Q: What does rev-vdW-DF2 give for solid W(C8H10)(CO)3 (C8H10 has SMILES Cc1cccc(C)c1) (molecular crystal, space group P21/m, 2 formula units per primitive cell, hypothetical packing copied from the Cr analogue) (remark: this method missed its lab check on differences between like compounds; probably too high, as the crystal has no thermal expansion or disorder)?
A: The S_gas − S_solid at 298 K and 1 bar is 208 J/(mol K).

Task: estimate the rev-vdW-DF2 result for the process 1/2 Mo2Cl10 (solid) → MoCl5 (gas) (molecular crystal, space group P-1, 1 formula unit per primitive cell) (remark: this method missed its lab check on differences between like compounds; probably too high, as the crystal has no thermal expansion or disorder; the crystal has an imaginary mode; the crystal's vibrations may need more k-points; the crystal's electronic state is unsure).
Answer: S_gas − S_solid at 298 K and 1 bar 191 J/(mol K)

Q: What does rev-vdW-DF2 give for solid Dy(iPr-guan)3 (molecular crystal, space group P-1, 2 formula units per primitive cell) (remark: this method missed its lab check on differences between like compounds; probably too high, as the crystal has no thermal expansion or disorder)?
A: The S_gas − S_solid at 298 K and 1 bar is 260 J/(mol K).

Task: estimate the rev-vdW-DF2 result for bulk solid TiCl4 (molecular crystal, space group P21/c, 4 formula units per primitive cell) (remark: this method missed its lab check on differences between like compounds; probably too high, as the crystal has no thermal expansion or disorder).
Answer: S_gas − S_solid at 298 K and 1 bar 153 J/(mol K)

Q: What does rev-vdW-DF2 give for solid BiCl3 (molecular crystal, space group Pnma) (remark: this method missed its lab check on differences between like compounds; probably too high, as the crystal has no thermal expansion or disorder; the crystal's bond lengths may be wrong, to judge by measurements)?
A: The S_gas − S_solid at 298 K and 1 bar is 187 J/(mol K).

Q: What does rev-vdW-DF2 give for bulk solid SbBr3 (molecular crystal, space group Pnma) (remark: this method missed its lab check on differences between like compounds; probably too high, as the crystal has no thermal expansion or disorder; the crystal's bond lengths may be wrong, to judge by measurements)?
A: The S_gas − S_solid at 298 K and 1 bar is 177 J/(mol K).

Q: What does rev-vdW-DF2 give for solid Ni(S2CNEt2)2 (molecular crystal, space group P21/c, 2 formula units per primitive cell) (remark: this method missed its lab check on differences between like compounds; probably too high, as the crystal has no thermal expansion or disorder)?
A: The S_gas − S_solid at 298 K and 1 bar is 249 J/(mol K).

Task: estimate the rev-vdW-DF2 result for solid C8H12Si (SMILES C=C[Si](C=C)(C=C)C=C) (molecular crystal, space group Pbca, 8 formula units per primitive cell) (remark: this method missed its lab check on differences between like compounds; probably too high, as the crystal has no thermal expansion or disorder).
Answer: S_gas − S_solid at 298 K and 1 bar 204 J/(mol K)

Q: What does rev-vdW-DF2 give for solid C8H18Ge2 (SMILES [CH3][Ge]([CH3])([CH3])[C]#[C][Ge]([CH3])([CH3])[CH3]) (molecular crystal, space group P21/c, 2 formula units per primitive cell, hypothetical packing copied from the Si analogue) (remark: this method missed its lab check on differences between like compounds; probably too high, as the crystal has no thermal expansion or disorder; a very soft mode may overstate the entropy and pressure)?
A: The S_gas − S_solid at 298 K and 1 bar is 217 J/(mol K).

Task: estimate the rev-vdW-DF2 result for the sublimation 1/2 Sb2Cl10(s) → Cl5Sb(g) (SMILES [Cl][Sb-]1([Cl])([Cl])([Cl])[Cl+][Sb-]([Cl])([Cl])([Cl])([Cl])[Cl+]1) (molecular crystal, space group P21/c, 4 formula units per primitive cell) (remark: this method missed its lab check on differences between like compounds; probably too high, as the crystal has no thermal expansion or disorder).
Answer: S_gas − S_solid at 298 K and 1 bar 187 J/(mol K)

Q: What does rev-vdW-DF2 give for the process 2 MoOF4(cr) → Mo2F8O2(g) (chain structure, space group P21/c, 8 formula units per primitive cell) (remark: this method missed its lab check on differences between like compounds; probably too high, as the crystal has no thermal expansion or disorder)?
A: The S_gas − S_solid at 298 K and 1 bar is 194 J/(mol K).

Q: What does rev-vdW-DF2 give for solid Ga(C9H11F6N2O)(Me)2 (C9H11F6N2O has SMILES CN(C)CCN=C(C=C([O-])C(F)(F)F)C(F)(F)F) (molecular crystal, space group P21/c, 4 formula units per primitive cell, hypothetical packing copied from the In analogue, an ordered model of a disordered crystal) (remark: this method missed its lab check on differences between like compounds; probably too high, as the crystal has no thermal expansion or disorder)?
A: The S_gas − S_solid at 298 K and 1 bar is 231 J/(mol K).

Task: estimate the rev-vdW-DF2 result for the sublimation Zn2(C5Me5)2(s) → Zn2(C5Me5)2(g) (molecular crystal, space group P-1, 2 formula units per primitive cell) (remark: this method missed its lab check on differences between like compounds; probably too high, as the crystal has no thermal expansion or disorder; a very soft mode may overstate the entropy and pressure).
Answer: S_gas − S_solid at 298 K and 1 bar 256 J/(mol K)

Q: What does rev-vdW-DF2 give for the sublimation Ir4F20(s) → Ir4F20(g) (molecular crystal, space group P21/c, 2 formula units per primitive cell, hypothetical packing copied from the Rh analogue) (remark: this method missed its lab check on differences between like compounds; probably too high, as the crystal has no thermal expansion or disorder; the crystal's vibrations may need more k-points)?
A: The S_gas − S_solid at 298 K and 1 bar is 259 J/(mol K).

Task: estimate the rev-vdW-DF2 result for bulk solid Mn(CO)5H (molecular crystal, space group C2/c, 4 formula units per primitive cell) (remark: this method missed its lab check on differences between like compounds; probably too high, as the crystal has no thermal expansion or disorder).
Answer: S_gas − S_solid at 298 K and 1 bar 188 J/(mol K)

Task: estimate the rev-vdW-DF2 result for solid V(NMe2)4 (molecular crystal, space group P-1, 4 formula units per primitive cell) (remark: this method missed its lab check on differences between like compounds; probably too high, as the crystal has no thermal expansion or disorder).
Answer: S_gas − S_solid at 298 K and 1 bar 216 J/(mol K)

Q: What does rev-vdW-DF2 give for solid Sn(Me)Cl3 (molecular crystal, space group Pna21) (remark: this method missed its lab check on differences between like compounds; probably too high, as the crystal has no thermal expansion or disorder)?
A: The S_gas − S_solid at 298 K and 1 bar is 181 J/(mol K).

Q: What does rev-vdW-DF2 give for ZrCl4 sublimation (chain structure, space group P2/c, 2 formula units per primitive cell) (remark: this method missed its lab check on differences between like compounds; probably too high, as the crystal has no thermal expansion or disorder)?
A: The S_gas − S_solid at 298 K and 1 bar is 187 J/(mol K).

Task: estimate the rev-vdW-DF2 result for solid Zn(C8H14NO2)2 (C8H14NO2 has SMILES CCCN=C(C)C=C([O-])OC) (molecular crystal, space group P-1, 2 formula units per primitive cell) (remark: this method missed its lab check on differences between like compounds; probably too high, as the crystal has no thermal expansion or disorder).
Answer: S_gas − S_solid at 298 K and 1 bar 272 J/(mol K)

Task: estimate the rev-vdW-DF2 result for bulk solid RhF6 (molecular crystal, space group Pnma, 4 formula units per primitive cell, hypothetical packing copied from the Ir analogue) (remark: this method missed its lab check on differences between like compounds; probably too high, as the crystal has no thermal expansion or disorder).
Answer: S_gas − S_solid at 298 K and 1 bar 147 J/(mol K)

Q: What does rev-vdW-DF2 give for bulk solid Cr(C6H6)(CO)3 (molecular crystal, space group P21/m, 2 formula units per primitive cell) (remark: this method missed its lab check on differences between like compounds; probably too high, as the crystal has no thermal expansion or disorder)?
A: The S_gas − S_solid at 298 K and 1 bar is 194 J/(mol K).

Q: What does rev-vdW-DF2 give for solid Ga2(tmeda)(Me)6 (molecular crystal, space group P21/c, 2 formula units per primitive cell) (remark: this method missed its lab check on differences between like compounds; probably too high, as the crystal has no thermal expansion or disorder; a very soft mode may overstate the entropy and pressure)?
A: The S_gas − S_solid at 298 K and 1 bar is 256 J/(mol K).

Q: What does rev-vdW-DF2 give for the sublimation 1/2 Ti2(OiPr)6Cl2(s) → TiC9ClH21O3(g) (molecular crystal, space group P43212, 4 formula units per primitive cell) (remark: this method missed its lab check on differences between like compounds; probably too high, as the crystal has no thermal expansion or disorder; a very soft mode may overstate the entropy and pressure)?
A: The S_gas − S_solid at 298 K and 1 bar is 277 J/(mol K).

Task: estimate the rev-vdW-DF2 result for bulk solid Mo(C6H6)2 (molecular crystal, space group Pa-3, 4 formula units per primitive cell, hypothetical packing copied from the Cr analogue) (remark: this method missed its lab check on differences between like compounds; probably too high, as the crystal has no thermal expansion or disorder; the crystal wasn't fully relaxed).
Answer: S_gas − S_solid at 298 K and 1 bar 176 J/(mol K)